First-principles data

| compound | symmetry | case | functional | result |
|---|---|---|---|---|
| LuBiO2 | R-3m | (01-18) surface | DFT (r2SCAN) | work function 3.30 eV |
| wurtzstannite CZGS | - | - | r2SCAN+rVV10 | formation energy -0.56 eV/atom |
| BrClSr | F-43m | - | DFT (r2SCAN) | density 3.60 g/cm³; energy above competing phases 44 meV/atom; cohesive energy 4.09 eV/atom |
| FeCH3PO3·H2O | P21 | - | r2SCAN+rVV10 | magnetic moment 0.00 μB/atom |